a-In-Ga-O (cation ratio In:Ga = 1:2), Ga atom (bonded to 5 O at 1.87 to 2.09 Å), defect-free, quenched sample 4
functional: HSE06 on r2SCAN geometries
remark: such values missed their lab check; a learned potential made the glass
quadrupole coupling C_Q of ⁷¹Ga: 10.2 MHz

the reactant complex of the gas-phase protolysis Ga(C2H5)3 + CH3C(O)OH → Ga(CH3C(O)O)(C2H5)2 + C2H6, singlet
functional: PBE0-D3(BJ)//ωB97X-D3(BJ)
remark: not checked against measurements
enthalpy at 298 K relative to the separated reactants: -56.2 kJ/mol

GaAs, Sb-for-Ga substitution (Sb_Ga), in its lowest form at each charge
functional: r2SCAN
transition level above valence band (+1/0): 0.84 eV
pressure coefficient of the transition level's height above the valence band (+1/0): 18 meV/GPa
pressure coefficient of the transition level's depth below the conduction band (+1/0): 92 meV/GPa

BN, recoiling N atom, hexagonal BN structure, bonded to 3 B, 192-atom cell at 0 K, at r2SCAN+rVV10's lattice, kicked about 3° off [0001], 88° from pointing at a bonded neighbour, on a line that passes 0.2 Å from the B atom 3.2 Å ahead
functional: r2SCAN molecular dynamics
greatest kinetic energy of any other atom (after a recoil of 11.9 eV): 1.1 eV
greatest kinetic energy of any other atom (after a recoil of 14.3 eV): 1.3 eV
greatest kinetic energy of any other atom (after a recoil of 17.2 eV): 1.9 eV
greatest kinetic energy of any other atom (after a recoil of 20.6 eV): 1.7 eV
greatest kinetic energy of any other atom (after a recoil of 24.8 eV): 4.1 eV
greatest kinetic energy of any other atom (after a recoil of 29.7 eV): 7.7 eV

aqueous cleavage of the Si-O bond of Si(OSiH3)2(O⁻)-OSiH3 (a cluster model of SiO2 in an alkali) by F⁻, 3 further explicit waters, etchant at 1 mol/L, associative path
functional: ωB97M-V/C-PCM//B3LYP-D4
remark: this method missed its lab check; the change with temperature is unreliable; a structure keeps a stray imaginary mode; continuum solvation is poor at so high a charge
log10 of the Eyring rate per bond in s⁻¹ (80 °C, 1 mol/L of etchant): 1.1

gaseous V(NMe2), name: (dimethylamido)vanadium
functional: binary-encounter-Bethe (BEB) theory on G0W0 levels//ωB97X-D3(BJ)
remark: not checked against measurements
total electron-impact ionization cross section at 50 eV: 13.8 Å²
total electron-impact ionization cross section at 70 eV: 14.4 Å²
total electron-impact ionization cross section at 100 eV: 13.9 Å²
total electron-impact ionization cross section at 200 eV: 11.1 Å²
total electron-impact ionization cross section at 500 eV: 6.59 Å²
total electron-impact ionization cross section at 1000 eV: 4.02 Å²

4H-SiC in P63mc, Mg on Si's site next to Sc on Si's site, 4H polytype, charge 0, spin 3/2, on the hexagonal site of Si and the quasi-cubic site of Si, about Cs symmetry, nucleus: Si with 4 C at 1.85 to 1.89 Å, 3.49 Å from the atom with the most spin, mean of 2 alike
functional: PBEsol on HSE06 geometries
remark: the ground state is unsure; the isotropic part lacks core polarization
isotropic ²⁹Si hyperfine coupling a: 5.45 MHz
axial ²⁹Si hyperfine coupling b (A∥ = a + 2b): -0.44 MHz

hafnium-doped wurtzite AlN (6.25% of the cation sites) with 2.08% compensating cation vacancies, (0001) film at -2% biaxial strain, one quasi-random Al44Hf3N48 cell, uniform polarization reversal through the layered hexagonal structure
functional: r2SCAN+rVV10
remark: this method missed its lab check; real films switch at far lower fields
intrinsic coercive field from the path's steepest slope (forward): 39.4 MV/cm
intrinsic coercive field from the path's steepest slope (backward): 39.3 MV/cm

AlN, Cl-for-N substitution (Cl_N), net spin 1 μB at charge +1 and 0 μB at charge 0, in a metastable form at charge 0
functional: HISS
remark: such values missed their lab check
relaxation energy (charge +1, from the geometry of charge 0): 1.29 eV
Huang Rhys factor (charge +1, from the geometry of charge 0): 19
effective phonon energy (charge +1, along the +1/0 configuration coordinate): 62 meV
relaxation energy (charge 0, from the geometry of charge +1): 1.08 eV
Huang Rhys factor (charge 0, from the geometry of charge +1): 15
effective phonon energy (charge 0, along the +1/0 configuration coordinate): 65 meV

SiH3Cl* dissociation into SiH2Cl* and H* on the Si-terminated (112) surface of tetragonal WSi2 with 16.9 preadsorbed F atoms per nm², 1.24 nm² cell
functional: harmonic transition-state theory on r2SCAN+rVV10//rev-vdW-DF2
remark: the same calculation in rev-vdW-DF2 missed its lab check on clean surfaces' barriers; the layer has a lower arrangement that the search missed; the barrier may be too high, as the path starts above the reactants' lowest state; the surface itself rearranges; the layer rearranges into a higher form than its reference, and a lower one may exist; may include a further rebuilding of the surface
log10 of the reaction probability per collision from the gas (300 °C, if the layer doesn't block it): -22.6

HfSiO4 in I41/amd, N on O's site next to P on Si's site, charge 0, atom: Hf with 1 N at 2.11 Å and 7 O at 2.12 to 2.30 Å, 2.1 Å from the defect
functional: r2SCAN
Bader charge of Hf (ground state): 2.70 e
change in the Bader charge of Hf (from the perfect crystal): -0.04 e

aqueous-phase scission of the Si-N linkage of the cluster Si(NH2)2(OH)-NH2 (model for Si3N4) by HO2⁻, keeping the anion's O-O bond unbroken, 3 further explicit waters, etchant at 1 mol/L, associative path
functional: PBE0-D3(BJ)/SMD//B3LYP-D4
remark: this method missed its lab check; the change with temperature is unreliable; ωB97M-V's Si-N barriers are far below those from measured etch rates
log10 of the Eyring rate per bond in s⁻¹ (80 °C, 1 mol/L of etchant): 5.6

Zn at the Σ7(321)[-111] symmetric tilt GB in bcc Mo, substituting for Mo, 1.08 solute atoms per nm²
functional: LAK + Landauer transport
remark: the same calculation in r2SCAN missed its lab check on pure metals' clean boundaries; may not be converged
specific resistance added to the clean boundary's: 0.105 fΩ m²
specific resistance: 0.907 fΩ m²
mean electron reflection probability: 51.0 %
Landauer conductance per area: 0.5620 ×10¹⁵ S/m²

F/NH-terminated β-Si3N4(0001) (6.0 F/nm², 6.0 NH/nm²), ligand transfer F* + AlCl2(CH3) → Cl* + AlFCl(CH3), which hands Cl to a top Si atom (originally bonded to 3 N and 1 F), 1.50 nm² cell
functional: ωB97M-V//r2SCAN+rVV10
remark: r2SCAN+rVV10 missed its lab check on barriers; a higher saddle may lie on the way; a lower path may exist
activation barrier (from the adsorbed state): 1.54 eV
transition-state energy (relative to the separated reactants): 0.58 eV
reverse barrier (from the adsorbed products): 1.20 eV

CaMgSi2O6 in non-crystalline form, over 5 cells of 110 atoms
functional: PBE0-D3(BJ) on r2SCAN+rVV10 geometries
remark: a learned potential made the glass
computed median gap at Γ with tail states: 6.47 eV

isolated Se atom on free-standing pristine single-layer 1H-WS2, where it lands
functional: r2SCAN+rVV10
remark: within the noise
harmonic wavenumber of the guest with the sheet held still (2nd highest mode): 65 cm-1
harmonic wavenumber of the guest with the sheet held still (3rd highest mode): 62 cm-1